Computed values

Formula & Symmetry & System & Theory & Remark & Result \\
\hline
ordered In$_{0.5}$Ga$_{0.5}$P$_{0.5}$As$_{0.5}$ & P3m1 & ε$_{biax}$ = +2.4% in the (0001) plane & GFN1-xTB (tight binding) & - & volume per atom 25.2 A^3/atom \\
Sr$_{6}$SiN$_{2}$S & P4/mmm & - & PET-MAD-S 1.6 (machine-learned potential) & without LO-TO splitting & highest phonon wavenumber at q = 0 (without LO–TO splitting) 459 cm-1 \\
HgSiN$_{2}$ & P3m1 & ε$_{biax}$ = -1.2% in the (11$\bar{2}$0) plane & MACE-MPA-0 (machine-learned potential) & - & E$_{strained}$ − E$_{unstrained}$ 3.805 meV per atom; direction-averaged in-plane stress σ$_{ip}$ (positive for tension) -4.058 GPa \\
InB$_{3}$N$_{3}$As & Pmm2 & under 1 GPa & PBE+D3(BJ) & - & longest In–X distance (X = first-shell neighbor) 2.213 Å; relative volume variation -5.997 % \\
La$_{2}$ScTiO$_{6}$ & P4/mmm & under 1.5 GPa & DFT (PBE) & - & volume per atom 12.9 A^3/atom \\
Re$_{3}$NbS$_{5}$Se$_{3}$ & P3m1 & - & optB88-vdW & - & formation energy per atom -0.51 eV atom⁻¹ \\
CuSnO$_{2}$ & - & 2D form, in-plane uniaxial ε = -0.8%, ⊥ shortest lattice translation & DFT (PBEsol) & doubtful & mean density of states in a window of roughly ±0.2 eV centred on E$_{F}$ 0.246 states/eV per atom \\
Cd2BiI & - & sheet & HSE06 hybrid DFT & - & calculated lowest direct band-gap energy E$_{dir}$ 0.223 eV \\